First-principles data

At the r²SCAN level, BaGe$_6$N$_8$ (space group Imm2, no. 44) (T/K = 300) shows a median free path (heat carriers) of 47 nm, a median speed (heat carriers) of 3.1 km/s and a median lifetime (heat carriers) of 17 ps.